Calculated properties

hydroxylated (-111) facet of m-HfO2 bearing 2.3 terminal and 2.3 bridging OH groups plus 2.3 adsorbed H2O per nm², surface Hf atom (bonded to 6 O, and to N of the adsorbate; 1.9 Å below the adsorbate-free surface's top heavy atom) beside intact adsorbed Hf(NMe2)4, at a coverage of 0.76/nm² / PBEsol ΔSCF on r²SCAN+rVV10 geometries (remark: its lab check passed, but had no case like this; its calibration, in a metal, may not carry over; at best metastable, as a reacted form is lower; a bond of the surface opens; less sure for a transition metal in a compound) / Hf 4f7/2 BE (vs. E_vac of the adsorbate-free surface, one-point calibration to experiment) 20.54 eV